Simulation summary

At the LDA level, HfO<sub>2</sub> in the tetragonal P42/nmc phase with 6.25% aluminum and 6.25% vanadium substitution on the cation sublattice (stress-free, Hf<sub>28</sub>Al<sub>2</sub>V<sub>2</sub>O<sub>64</sub> SQS supercell, one configuration) (remark: the same calculation in r2SCAN+rVV10 missed its lab check; the tetragonal cell is distorted, and is tetragonal only on average) shows a relative energy (polar Pca2_1 phase = 0) of -13.9 meV per formula unit.

At the r2SCAN+rVV10 level, planar-constrained hexagonal h-AlN with 8.33% of the cations replaced by Zn and 8.33% by Zr (+2% biaxial strain relative to the wurtzite phase's (0001) plane, one Al<sub>40</sub>Zn<sub>4</sub>Zr<sub>4</sub>N<sub>48</sub> SQS cell) (remark: not checked against measurements) shows a unit-cell dimension a of 3.228 Å and a c-axis lattice parameter of 4.431 Å.

At the r2SCAN level, a pair made of substitutional As and an interstitial Cl atom in diamond cubic Si (total magnetic moment 1 μB for q = +1 and 0 μB for q = 0, metastable configuration at q = 0) (remark: one charge is never the lowest (negative U)) shows a configuration-coordinate difference ΔQ between the q = +1 and q = 0 equilibrium geometries of 7.73 amu^½ Å and a largest atomic displacement between the +1 and 0 charge states of 1.12 Å.

At the optB86b-vdW on r2SCAN geometries level, substitutional Sb in Os (P6<sub>3</sub>/mmc) (remark: not checked against measurements) shows a solution energy of Sb relative to bulk Sb of 2.40 eV.